DFT results

[B3LYP-D4/C-PCM] neutral Ge–O bond hydrolysis in Ge(OH)₃–OGe(OH)₃ (GeO₂ cluster model) in water, 1 further explicit water, in pure water, associative path (remark: this method missed its lab check): Gibbs energy rise at 25 °C (between the two points that set ωB97M-V's barrier) = 67.2 kJ/mol
[r²SCAN] CuAu-I ordered In₀.₅Ga₀.₅As (space group P4̄m2), Pdᵢ migration, an ordered alloy, path: the lowest for long-range travel within one plane, charge 0 (remark: a rival form or path lies close; not checked against measurements): migration barrier at a hydrostatic volume change of -1.5% = 0.225 eV, migration barrier at a hydrostatic volume change of +1.5% = 0.176 eV, migration barrier at -2% biaxial strain in the (001) plane = 0.214 eV, migration barrier at -1% strain under uniaxial stress along [100] of the tetragonal cell in the most favourable orientation = 0.217 eV, migration barrier at +1% strain under uniaxial stress along [100] of the tetragonal cell in the most favourable orientation = 0.204 eV
[HSE06-D3(BJ)//r2SCAN+rVV10 with a ωB97M-V cluster correction] H/Si(100)-(2×1) with one H at each end of every dimer, reaction Si-H* + Al(iBu)3 → Si-Al(iBu)2* + isobutane (ligand exchange on a hydrogen-ended surface), 1.18 nm² cell (remark: not checked against measurements; crowded by its periodic images): activation barrier (from the adsorbed state) = 1.26 eV, transition-state energy (relative to the separated reactants) = 0.28 eV, reverse barrier (from the adsorbed products) = 1.60 eV, overall barrier (largest rise from any state to a later one, desorption included) = 1.26 eV
[r²SCAN] β-silicon nitride, complex of a N vacancy defect and an Al-for-Si substitution (Vac_N–Al_Si), on the N site with 3 Si neighbours at a mean 1.73 Å, net spin 0 μB at charge 0 and 1 μB at charge -1: mass-weighted displacement ΔQ between the charge states (0/-1) = 2.48 amu^½ Å, largest displacement of an atom between the charge states (0/-1) = 0.31 Å